DFT results

| formula | symmetry | case | method | remark | result |
|---|---|---|---|---|---|
| Ga7Pd3 | No. 229 | n-type conduction | HSE06 with spin–orbit coupling | - | peak τ-scaled power factor σS²/τ at room temperature 0.17 ×10¹⁰ W/(m K² s) |
| CuFe2InSe4 | I-42m | at 300 K | DFT (r2SCAN) | - | grain-interior phonon thermal conductivity parallel to a at 100 nm grain size 3.8 W m⁻¹ K⁻¹; grain-interior phonon thermal conductivity parallel to b at 100 nm grain size 3.8 W m⁻¹ K⁻¹; lattice contribution to the thermal conductivity along c within one grain of size 100 nm 3.5 W m⁻¹ K⁻¹ |
| ZnCa | No. 63 | - | DFT (r2SCAN) | - | plasma frequency 5.1 eV; rms electron speed at E_F 0.59 ×10⁶ m/s; density of states at the Fermi level for both spins 0.77 per eV per atom; λ_e-ph 0.41; electron-phonon coupling parameter for transport 0.41; phonon energy at which the cumulative transport electron-phonon coupling reaches half its total 12 meV |
| Al2Mg3N4 | No. 15 | positive charge carriers (holes) | r2SCAN with spin–orbit coupling | - | thermoelectric power (TEP) at 900 K with doping of 1e+18 per cubic centimetre 788 μV/K; thermoelectric power (TEP) at 900 K with doping of 1e+19 per cubic centimetre 589 μV/K; thermoelectric power (TEP) at 900 K with doping of 1e+20 per cubic centimetre 392 μV/K; thermoelectric power (TEP) at 900 K with doping of 1e+21 per cubic centimetre 199 μV/K |
| K2PbO3 | P63/mcm | at 600 K | DFT (r2SCAN) | - | 50% thermal conductivity accumulation frequency 48 cm^-1; 90% thermal conductivity accumulation frequency 141 cm^-1 |
| ScBiS3 | No. 161 | n-type conduction | HSE06 with spin–orbit coupling | - | peak τ-scaled power factor σS²/τ at room temperature 5.3 ×10¹⁰ W/(m K² s); peak τ-scaled power factor σS²/τ at 600 K 13 ×10¹⁰ W/(m K² s); peak τ-scaled power factor σS²/τ at 900 K 19 ×10¹⁰ W/(m K² s) |
| Mo2GaC MAX phase | P63/mmc | - | DFT (r2SCAN) | without LO-TO splitting | highest phonon wavenumber at q = 0 (without LO–TO splitting) 609 cm^-1 |
| SiSe | Cmc21 | - | r2SCAN+rVV10 | - | frequency of the highest phonon mode 528 cm^-1; mean phonon frequency 245 cm^-1; first-moment Debye temperature 470 K; largest phonon band gap 20 cm^-1; vibrational energy at 0 K 45.6 meV/atom; constant-volume specific heat capacity at 298 K 0.401 kJ/(kg K) |
| half-Heusler BiNiY | - | - | DFT (r2SCAN) | - | fixed-lattice el-ph contribution to dE_g/dT at room temperature -0.17 meV/K; electron-phonon zero-point renormalization of the band gap (fixed lattice) -20 meV; explicit electron-phonon contribution to the E_g shift at room temperature (zero-point plus thermal) -56 meV |
| YZnF5 | C2/c | - | DFT (r2SCAN) | - | rms displacement of Y along the a axis at 298 K 0.074 Å; root-mean-square displacement of yttrium atoms along b at 298 K 0.082 Å; root-mean-square displacement of yttrium along the c axis at 298 K 0.080 Å; rms displacement of Zn along the a axis at 298 K 0.080 Å; root-mean-square displacement of zinc atoms along b at 298 K 0.090 Å; root-mean-square displacement of zinc along the c axis at 298 K 0.087 Å |
| B33 HfNi | Cmcm | - | DFT (r2SCAN) | - | average on-site IFC (Hf) 146 N/m; average on-site IFC (Ni) 117 N/m |
| Sr6YCrB6O18 | No. 148 | - | r2SCAN+U | - | average on-site IFC (Sr) 117 N/m; average on-site IFC (Y) 241 N/m; average on-site IFC (Cr) 374 N/m; average on-site IFC (B) 618 N/m; average on-site IFC (O) 304 N/m |